DFT results

When a Ti substitutional on Cd in zinc-blende CdSe (1 out of 16) is calculated with r2SCAN+rVV10, the energy of substitution is -0.19 eV.
When neutral C in an interstitial position in monoclinic Zr5N5O2 [No. 12] (36-atom supercell) is calculated with WC, the near-Fermi-level density of states (DOS, window half-width ≈ 0.4 eV) is 0.094 states/eV per atom.
We ran PBEsol+DMFT on orthorhombic Ru5CuAl6 [No. 71] and found that its largest persistent d-electron local moment in the paramagnet is 0.108 μ_B and its largest instantaneous d-shell moment m_inst is 1.368 μ_B.
We ran DFT (r2SCAN) on a neutral N interstitial in MgRhCu2 [P4/mmm] (32-atom cell) and found that its largest host-atom relaxation distance is 0.111 Å.
When a N substitutional on C in H-phase Ti2AlC (1 out of 8) is calculated with vdW-DF2, the near-Fermi-level density of states (DOS, window half-width ≈ 0.4 eV) is 0.413 states/eV per atom.
When monoclinic Ba3CaZn4Sn4 [No. 12] is calculated with DFT (PBEsol), the average distance between Ca and its 14 nearest neighbours is 3.631 Å and the average distance between Ba and its 14 nearest neighbours is 3.729 Å.
We ran HISS on trigonal LaGeI [No. 164] and found that its near-Fermi-level density of states (DOS, window half-width ≈ 0.4 eV) is 0.232 states/eV per atom.
When triclinic Zr2TiMoC4 [No. 2] is calculated with r2SCAN+SOC, the near-Fermi-level density of states (DOS, window half-width ≈ 0.4 eV) is 0.324 states/eV per atom.